Computed values

Calculations on a pair made of a vacant O site and substitutional Mg on the Hf site in HZO in Pc (on the O site with 2 Hf + 1 Zr neighbours at a mean 2.11 Å, net spin 0 μB at charge +2 and 1 μB at charge +1) with DD-r²SCAN (remark: one charge is never the lowest (negative U); from an extrapolated curve; such values missed their lab check) yield a relaxation energy (charge +2, from the geometry of charge +1) of 2.84 eV and a relaxation energy (charge +1, from the geometry of charge +2) of 4.57 eV.
With HISS, we obtain for a pair made of a vacant N site and substitutional O on the N site in beta-silicon nitride (on the N site with 3 Si neighbours at a mean 1.73 Å and the N site with 3 Si neighbours at a mean 1.74 Å, net spin 1 μB at charge +1 and 0 μB at charge 0) (remark: one charge is never the lowest (negative U); such values missed their lab check) a relaxation energy (charge +1, from the geometry of charge 0) of 1.10 eV, a Huang Rhys factor (charge +1, from the geometry of charge 0) of 20, an effective phonon energy (charge +1, along the +1/0 configuration coordinate) of 50 meV, a relaxation energy (charge 0, from the geometry of charge +1) of 1.20 eV, a Huang Rhys factor (charge 0, from the geometry of charge +1) of 19 and an effective phonon energy (charge 0, along the +1/0 configuration coordinate) of 55 meV.
Calculations on a pair made of a vacant O site and substitutional La on the Al site in alpha-alumina in R-3c (net spin 1 μB at charge -1 and 0 μB at charge -2) with DD-r²SCAN (remark: the spin is unsure; a lower electronic state was found; such values missed their lab check) yield a relaxation energy (charge -1, from the geometry of charge -2) of 1.24 eV, a Huang Rhys factor (charge -1, from the geometry of charge -2) of 21, an effective phonon energy (charge -1, along the -1/-2 configuration coordinate) of 48 meV, a relaxation energy (charge -2, from the geometry of charge -1) of 1.18 eV, a Huang Rhys factor (charge -2, from the geometry of charge -1) of 21 and an effective phonon energy (charge -2, along the -1/-2 configuration coordinate) of 44 meV.
With DD-r²SCAN, we obtain for a pair made of N in an interstitial position and substitutional Ti on the Hf site in m-hafnium oxide (net spin 1 μB at charge +2 and 0 μB at charge +1) (remark: a lower electronic state was found; such values missed their lab check) a relaxation energy (charge +2, from the geometry of charge +1) of 1.92 eV, a Huang Rhys factor (charge +2, from the geometry of charge +1) of 43, an effective phonon energy (charge +2, along the +2/+1 configuration coordinate) of 41 meV, a relaxation energy (charge +1, from the geometry of charge +2) of 2.35 eV, a Huang Rhys factor (charge +1, from the geometry of charge +2) of 37 and an effective phonon energy (charge +1, along the +2/+1 configuration coordinate) of 62 meV.
With DD-r²SCAN, we obtain for a pair made of antisite Si on the C sublattice and substitutional Al on the Si site in 4H-silicon carbide (on the quasi-cubic site of C and the quasi-cubic site of Si, net spin 0 μB at charge +1 and 1 μB at charge 0) (remark: such values missed their lab check) a relaxation energy (charge +1, from the geometry of charge 0) of 0.45 eV, a Huang Rhys factor (charge +1, from the geometry of charge 0) of 11, an effective phonon energy (charge +1, along the +1/0 configuration coordinate) of 36 meV, a relaxation energy (charge 0, from the geometry of charge +1) of 0.49 eV, a Huang Rhys factor (charge 0, from the geometry of charge +1) of 12 and an effective phonon energy (charge 0, along the +1/0 configuration coordinate) of 36 meV.
Calculations on a pair made of O in an interstitial position and a substitutional Au atom in c-silicon (net spin 1 μB at charge 0 and 0 μB at charge -1) with r²SCAN (remark: such values missed their lab check) yield a relaxation energy (charge 0, from the geometry of charge -1) of 0.11 eV, a Huang Rhys factor (charge 0, from the geometry of charge -1) of 5.8, an effective phonon energy (charge 0, along the 0/-1 configuration coordinate) of 18 meV, a relaxation energy (charge -1, from the geometry of charge 0) of 0.10 eV, a Huang Rhys factor (charge -1, from the geometry of charge 0) of 5.8 and an effective phonon energy (charge -1, along the 0/-1 configuration coordinate) of 18 meV.
Calculations on a pair made of a vacant O site and substitutional Mg on the Si site in low quartz (silica) (net spin 1 μB at charge -1 and 0 μB at charge -2, in a metastable form at charge -2) with DD-r²SCAN (remark: such values missed their lab check) yield a relaxation energy (charge -1, from the geometry of charge -2) of 1.79 eV, a Huang Rhys factor (charge -1, from the geometry of charge -2) of 46, an effective phonon energy (charge -1, along the -1/-2 configuration coordinate) of 33 meV, a relaxation energy (charge -2, from the geometry of charge -1) of 2.00 eV, a Huang Rhys factor (charge -2, from the geometry of charge -1) of 40 and an effective phonon energy (charge -2, along the -1/-2 configuration coordinate) of 44 meV.